Simulation summary

GeSnSr2Zn2 in No. 187, (11-20) surface, film thickness 4.5 Å
functional: DFT-LDA
remark: doubtful: it includes the strain energy of another functional's geometry
surface energy per unit area: 0.88 J/m²

Ru3Rh2CoAl6 in Immm, (001) surface, 18.8 Å film
functional: MACE-MPA-0 (machine-learned potential)
surface energy per unit area: 2.18 J/m²

orthorhombic B2CU, (001) surface, film thickness 8.1 Å
functional: r2SCAN+D4
surface energy per unit area: 3.42 J/m²

Cd4Te5Zn in No. 8, (010) surface, film thickness 4.5 Å
functional: rev-vdW-DF2
remark: doubtful: it includes the strain energy of another functional's geometry
surface energy per unit area: 0.29 J/m²

Ir8Cu in I4/mmm, (100) surface, 8.1 Å film
functional: r2SCAN+SOC
remark: doubtful: it includes the strain energy of another functional's geometry
surface energy per unit area: 3.01 J/m²

MgCd2STe2 in Cm, (010) surface, 6.6 Å film
functional: PBEsol+D3(BJ)
remark: doubtful: it includes the strain energy of another functional's geometry
surface energy per unit area: 0.60 J/m²

Ti4TaAl5 in P4/mmm, (110) surface, 4.0 Å film
functional: MACE-MPA-0 (machine-learned potential)
surface energy per unit area: 1.63 J/m²

AlCuF6 in No. 148, (11-20) surface, film thickness 7.3 Å
functional: r2SCAN meta-GGA
surface energy per unit area: 0.98 J/m²

RbPdF6 in R-3m, (11-20) surface, 11.6 Å film
functional: r2SCAN meta-GGA
surface energy per unit area: 0.12 J/m²

AuTi2 in No. 139, (001) surface, film thickness 11.1 Å
functional: r2SCAN meta-GGA
surface energy per unit area: 2.95 J/m²

AlGa2P2Sb in No. 8, (010) surface, film thickness 8.0 Å
functional: DFT-LDA
remark: doubtful: it includes the strain energy of another functional's geometry
surface energy per unit area: 0.85 J/m²

GaGe2Ni2 in No. 59, (100) surface, film thickness 8.0 Å
functional: DFT-LDA
remark: doubtful: it includes the strain energy of another functional's geometry
surface energy per unit area: 1.13 J/m²

Ag4Sc5Zn in No. 123, (101) surface, film thickness 9.9 Å
functional: r2SCAN meta-GGA
surface energy per unit area: 1.52 J/m²

CoNa2O4Sr in No. 82, (100) surface, film thickness 14.2 Å
functional: r2SCAN meta-GGA
surface energy per unit area: 0.85 J/m²

Sc3CP in Cmcm, (110) surface, 6.6 Å film
functional: HSE06 hybrid DFT
remark: doubtful: it includes the strain energy of another functional's geometry
surface energy per unit area: 1.68 J/m²

Mo2NbV6 in No. 12, (001) surface, film thickness 8.7 Å
functional: PET-MAD-S 1.6 (machine-learned potential)
surface energy per unit area: 3.02 J/m²

ZrRh5In4 in P4/mmm, (110) surface, 9.2 Å film
functional: SOGGA
remark: doubtful: it includes the strain energy of another functional's geometry
surface energy per unit area: 1.43 J/m²

Se8SiV4 in No. 216, (001) surface, film thickness 14.9 Å
functional: PET-OMat-S (machine-learned potential)
surface energy per unit area: 0.19 J/m²

calcium nitride in No. 164, (10-11) surface, film thickness 8.9 Å
functional: SevenNet-l3i5+D3(BJ) (machine-learned potential)
surface energy per unit area: 0.86 J/m²

CoGaMn in No. 107, (110) surface, film thickness 6.3 Å
functional: PET-OMat-S (machine-learned potential)
surface energy per unit area: 1.37 J/m²

Ti2TaZn6 in P6/mmm, (10-10) surface, 6.3 Å film
functional: optPBE-vdW
remark: doubtful: it includes the strain energy of another functional's geometry
surface energy per unit area: 1.56 J/m²

Ge6Ir4Y in No. 121, (001) surface, film thickness 8.9 Å
functional: r2SCAN meta-GGA
surface energy per unit area: 1.26 J/m²

AsBaPt2Sb in No. 11, (010) surface, film thickness 6.9 Å
functional: r2SCAN meta-GGA
remark: doubtful: the cell's symmetry or starting geometry may have kept it from a lower structure
surface energy per unit area: 0.76 J/m²

Sc2HfNiCu2Al3 in Amm2, (010) surface, 12.0 Å film
functional: HSE06 hybrid DFT
remark: doubtful: it includes the strain energy of another functional's geometry
surface energy per unit area: 1.81 J/m²